DFT results

Task: estimate the r2SCAN result for MgHf2N2 in R-3m.
Answer: magnetic moment 0.00 Bohr magnetons per atom

Q: What does r2SCAN+rVV10 give for Cs2AgH2I2F3 in C2?
A: The magnetic moment is 0.00 Bohr magnetons per atom.